Simulation summary

Na$_{3}$PdSc$_{3}$O$_{8}$ (R$\bar{3}$m, rhombohedral) | r²SCAN | V$_{zz}$ at the Na nucleus -0.92 ×10²¹ V/m² | electric field gradient asymmetry η at the sodium nucleus 0.24 | magnitude of the Na quadrupole coupling constant 2.32 MHz | position of the highest-frequency peak in the sodium NQR spectrum 1.17 MHz | V$_{zz}$ at the Sc nucleus 3.65 ×10²¹ V/m² | electric field gradient asymmetry η at the scandium nucleus 0.06
Y8PdTe4Se3 (R-3m) | r²SCAN+rVV10 | V$_{zz}$ at the Se nucleus 2.84 ×10²¹ V/m² | electric field gradient asymmetry η at the selenium nucleus 0.61
Ba$_{2}$RhIrO$_{6}$ (C2/m, monoclinic) | r²SCAN | V$_{zz}$ at the Rh nucleus 3.99 ×10²¹ V/m² | electric field gradient asymmetry η at the rhodium nucleus 0.76
La$_{6}$Ru$_{2}$Ir (C2/m, monoclinic) | r²SCAN | V$_{zz}$ at the Ru nucleus 12.5 ×10²¹ V/m² | electric field gradient asymmetry η at the ruthenium nucleus 0.20 | magnitude of the Ru quadrupole coupling constant 139 MHz | position of the highest-frequency peak in the ruthenium NQR spectrum 41.2 MHz
Fr$_{2}$CoF$_{6}$ (Fm$\bar{3}$m, cubic) | r²SCAN+U | V$_{zz}$ at the Fr nucleus 1.48 ×10²¹ V/m² | electric field gradient asymmetry η at the francium nucleus 0.00 | V$_{zz}$ at the Co nucleus 14.4 ×10²¹ V/m² | electric field gradient asymmetry η at the cobalt nucleus 0.00 | magnitude of the Co quadrupole coupling constant 147 MHz | position of the highest-frequency peak in the cobalt NQR spectrum 31.4 MHz
La$_{3}$Rh$_{2}$ (R$\bar{3}$c, rhombohedral) | r²SCAN | V$_{zz}$ at the La nucleus 6.06 ×10²¹ V/m² | electric field gradient asymmetry η at the lanthanum nucleus 0.81 | magnitude of the La quadrupole coupling constant 30.2 MHz | position of the highest-frequency peak in the lanthanum NQR spectrum 6.02 MHz | V$_{zz}$ at the Rh nucleus -5.53 ×10²¹ V/m² | electric field gradient asymmetry η at the rhodium nucleus 0.00
ZnInON (Pmc2$_{1}$, orthorhombic) | r²SCAN | V$_{zz}$ at the Zn nucleus -7.79 ×10²¹ V/m² | electric field gradient asymmetry η at the zinc nucleus 0.52 | magnitude of the Zn quadrupole coupling constant 23.0 MHz | position of the highest-frequency peak in the zinc NQR spectrum 6.58 MHz | V$_{zz}$ at the In nucleus -10.9 ×10²¹ V/m² | electric field gradient asymmetry η at the indium nucleus 0.67
Sr$_{5}$Zn$_{2}$Sn (I4/mcm, tetragonal) | r²SCAN | V$_{zz}$ at the Zn nucleus -1.73 ×10²¹ V/m² | electric field gradient asymmetry η at the zinc nucleus 0.17 | magnitude of the Zn quadrupole coupling constant 5.09 MHz | position of the highest-frequency peak in the zinc NQR spectrum 1.52 MHz
C$_{14}$H$_{14}$Br$_{4}$Hg$_{2}$S$_{2}$ (C2/c, monoclinic) | r²SCAN+rVV10 | V$_{zz}$ at the S nucleus -20.8 ×10²¹ V/m² | electric field gradient asymmetry η at the sulfur nucleus 0.69 | magnitude of the S quadrupole coupling constant 34.8 MHz | position of the highest-frequency peak in the sulfur NQR spectrum 18.7 MHz
Sr4Rh (Cmmm) | r²SCAN+rVV10 | V$_{zz}$ at the Rh nucleus -2.31 ×10²¹ V/m² | electric field gradient asymmetry η at the rhodium nucleus 0.74
Na$_{3}$Bi (P$\bar{3}$c1, trigonal) | r²SCAN+rVV10 | V$_{zz}$ at the Bi nucleus 6.29 ×10²¹ V/m² | electric field gradient asymmetry η at the bismuth nucleus 0.11 | magnitude of the Bi quadrupole coupling constant 64.2 MHz | position of the highest-frequency peak in the bismuth NQR spectrum 10.7 MHz
Hf$_{4}$RhAl (I422, tetragonal) | r²SCAN | V$_{zz}$ at the Al nucleus 1.45 ×10²¹ V/m² | electric field gradient asymmetry η at the aluminum nucleus 0.00 | magnitude of the Al quadrupole coupling constant 5.16 MHz | position of the highest-frequency peak in the aluminum NQR spectrum 1.55 MHz
Ag$_{5}$CuF$_{8}$ (I$\bar{4}$, tetragonal) | r²SCAN+U | V$_{zz}$ at the Cu nucleus -17.9 ×10²¹ V/m² | electric field gradient asymmetry η at the copper nucleus 0.00 | magnitude of the Cu quadrupole coupling constant 95.4 MHz | position of the highest-frequency peak in the copper NQR spectrum 47.7 MHz
Cs2MoOS3 (Pnma) | r²SCAN+rVV10 | V$_{zz}$ at the Mo nucleus -2.20 ×10²¹ V/m² | electric field gradient asymmetry η at the molybdenum nucleus 0.36 | magnitude of the Mo quadrupole coupling constant 1.17 MHz | position of the highest-frequency peak in the molybdenum NQR spectrum 0.342 MHz | V$_{zz}$ at the O nucleus -0.147 ×10²¹ V/m² | electric field gradient asymmetry η at the oxygen nucleus 0.40
Zr$_{4}$RuPd (Cmmm, orthorhombic) | r²SCAN | V$_{zz}$ at the Ru nucleus -5.34 ×10²¹ V/m² | electric field gradient asymmetry η at the ruthenium nucleus 0.06 | magnitude of the Ru quadrupole coupling constant 59.4 MHz | position of the highest-frequency peak in the ruthenium NQR spectrum 17.8 MHz | V$_{zz}$ at the Pd nucleus -2.62 ×10²¹ V/m² | electric field gradient asymmetry η at the palladium nucleus 0.02
La4Ir2Se (R-3m) | r²SCAN+rVV10 | V$_{zz}$ at the Se nucleus 0.89 ×10²¹ V/m² | electric field gradient asymmetry η at the selenium nucleus 0.00
Zr4Rh7Ga6 (Im-3m) | r²SCAN | V$_{zz}$ at the Zr nucleus 12.8 ×10²¹ V/m² | electric field gradient asymmetry η at the zirconium nucleus 0.00 | magnitude of the Zr quadrupole coupling constant 54.7 MHz | position of the highest-frequency peak in the zirconium NQR spectrum 16.4 MHz | V$_{zz}$ at the Ga nucleus 0.25 ×10²¹ V/m² | electric field gradient asymmetry η at the gallium nucleus 0.00
Ga(SO$_{4}$)F (P$\bar{1}$, triclinic) | r²SCAN | V$_{zz}$ at the S nucleus 0.90 ×10²¹ V/m² | electric field gradient asymmetry η at the sulfur nucleus 0.86 | magnitude of the S quadrupole coupling constant 1.51 MHz | position of the highest-frequency peak in the sulfur NQR spectrum 0.844 MHz | V$_{zz}$ at the F nucleus 14.2 ×10²¹ V/m² | electric field gradient asymmetry η at the fluorine nucleus 0.31
Ni$_{9}$SnGe$_{2}$ (P4/mmm, tetragonal) | r²SCAN | V$_{zz}$ at the Sn nucleus 2.05 ×10²¹ V/m² | electric field gradient asymmetry η at the tin nucleus 0.00 | V$_{zz}$ at the Ge nucleus -0.61 ×10²¹ V/m² | electric field gradient asymmetry η at the germanium nucleus 0.00 | magnitude of the Ge quadrupole coupling constant 2.91 MHz | position of the highest-frequency peak in the germanium NQR spectrum 0.485 MHz
PbTiS$_{3}$ (Pnma, orthorhombic) | r²SCAN | V$_{zz}$ at the Pb nucleus -16.0 ×10²¹ V/m² | electric field gradient asymmetry η at the lead nucleus 0.85 | V$_{zz}$ at the Ti nucleus -2.16 ×10²¹ V/m² | electric field gradient asymmetry η at the titanium nucleus 0.13 | magnitude of the Ti quadrupole coupling constant 12.9 MHz | position of the highest-frequency peak in the titanium NQR spectrum 2.75 MHz
Sr$_{3}$LuIrO$_{6}$ (R$\bar{3}$c, rhombohedral) | r²SCAN | V$_{zz}$ at the Sr nucleus 3.89 ×10²¹ V/m² | electric field gradient asymmetry η at the strontium nucleus 0.07 | magnitude of the Sr quadrupole coupling constant 28.7 MHz | position of the highest-frequency peak in the strontium NQR spectrum 4.78 MHz | V$_{zz}$ at the Lu nucleus -35.1 ×10²¹ V/m² | electric field gradient asymmetry η at the lutetium nucleus 0.00
C$_{8}$H$_{20}$Cl$_{4}$CuN$_{2}$O$_{4}$ (P2$_{1}$/c, monoclinic) | r²SCAN+rVV10 | V$_{zz}$ at the N nucleus 2.03 ×10²¹ V/m² | electric field gradient asymmetry η at the nitrogen nucleus 0.23 | magnitude of the N quadrupole coupling constant 1.01 MHz | position of the highest-frequency peak in the nitrogen NQR spectrum 0.811 MHz | V$_{zz}$ at the Cu nucleus -10.1 ×10²¹ V/m² | electric field gradient asymmetry η at the copper nucleus 0.04
NH$_{4}$B$_{6}$PO$_{10}$(OH)$_{4}$·H$_{2}$O (P$\bar{1}$, triclinic) | r²SCAN+rVV10 | V$_{zz}$ at the N nucleus -0.56 ×10²¹ V/m² | electric field gradient asymmetry η at the nitrogen nucleus 0.33 | magnitude of the N quadrupole coupling constant 0.279 MHz | position of the highest-frequency peak in the nitrogen NQR spectrum 0.232 MHz | V$_{zz}$ at the P nucleus 1.58 ×10²¹ V/m² | electric field gradient asymmetry η at the phosphorus nucleus 0.32
Rb$_{3}$Tl$_{2}$AgBr$_{6}$ (C2/m, monoclinic) | r²SCAN+rVV10 | V$_{zz}$ at the Tl nucleus 4.30 ×10²¹ V/m² | electric field gradient asymmetry η at the thallium nucleus 0.09 | V$_{zz}$ at the Ag nucleus 0.87 ×10²¹ V/m² | electric field gradient asymmetry η at the silver nucleus 0.75
ScMoCr$_{4}$ (F$\bar{4}$3m, cubic) | r²SCAN | V$_{zz}$ at the Sc nucleus 0.00 ×10²¹ V/m² | V$_{zz}$ at the Mo nucleus 0.00 ×10²¹ V/m² | V$_{zz}$ at the Cr nucleus -2.27 ×10²¹ V/m² | electric field gradient asymmetry η at the chromium nucleus 0.00 | magnitude of the Cr quadrupole coupling constant 8.22 MHz | position of the highest-frequency peak in the chromium NQR spectrum 4.11 MHz
BaVSe$_{3}$ (Cmc2$_{1}$, orthorhombic) | r²SCAN+rVV10 | V$_{zz}$ at the Ba nucleus -4.65 ×10²¹ V/m² | electric field gradient asymmetry η at the barium nucleus 0.98 | magnitude of the Ba quadrupole coupling constant 26.5 MHz | position of the highest-frequency peak in the barium NQR spectrum 15.2 MHz | V$_{zz}$ at the V nucleus 5.46 ×10²¹ V/m² | electric field gradient asymmetry η at the vanadium nucleus 0.50
Sr3Ca3As4P2 (P-62m) | r²SCAN+rVV10 | V$_{zz}$ at the P nucleus 12.8 ×10²¹ V/m² | electric field gradient asymmetry η at the phosphorus nucleus 0.00
CuAl2-type AgIn$_{2}$ | r²SCAN | V$_{zz}$ at the Ag nucleus -3.18 ×10²¹ V/m² | electric field gradient asymmetry η at the silver nucleus 0.00 | V$_{zz}$ at the In nucleus 3.84 ×10²¹ V/m² | electric field gradient asymmetry η at the indium nucleus 0.72 | magnitude of the In quadrupole coupling constant 71.6 MHz | position of the highest-frequency peak in the indium NQR spectrum 11.4 MHz
AgAuSn2Se4 (Fmm2) | r²SCAN+rVV10 | V$_{zz}$ at the Ag nucleus -6.03 ×10²¹ V/m² | electric field gradient asymmetry η at the silver nucleus 0.28 | V$_{zz}$ at the Sn nucleus -5.14 ×10²¹ V/m² | electric field gradient asymmetry η at the tin nucleus 0.93
Sc$_{8}$PdIn$_{3}$ (P6$_{3}$mc, hexagonal) | r²SCAN | V$_{zz}$ at the Pd nucleus 5.29 ×10²¹ V/m² | electric field gradient asymmetry η at the palladium nucleus 0.00 | magnitude of the Pd quadrupole coupling constant 84.4 MHz | position of the highest-frequency peak in the palladium NQR spectrum 25.3 MHz | V$_{zz}$ at the In nucleus 4.52 ×10²¹ V/m² | electric field gradient asymmetry η at the indium nucleus 0.71
AgAuBi$_{6}$ (R$\bar{3}$, rhombohedral) | r²SCAN+rVV10 | V$_{zz}$ at the Ag nucleus 5.58 ×10²¹ V/m² | electric field gradient asymmetry η at the silver nucleus 0.00 | V$_{zz}$ at the Bi nucleus -12.6 ×10²¹ V/m² | electric field gradient asymmetry η at the bismuth nucleus 0.65 | magnitude of the Bi quadrupole coupling constant 129 MHz | position of the highest-frequency peak in the bismuth NQR spectrum 20.8 MHz
LiCoInF$_{6}$ (P4$_{2}$nm, tetragonal) | r²SCAN+U | V$_{zz}$ at the Li nucleus -0.045 ×10²¹ V/m² | electric field gradient asymmetry η at the lithium nucleus 0.02 | magnitude of the Li quadrupole coupling constant 0.043 MHz | position of the highest-frequency peak in the lithium NQR spectrum 0.022 MHz | V$_{zz}$ at the Co nucleus -9.88 ×10²¹ V/m² | electric field gradient asymmetry η at the cobalt nucleus 0.13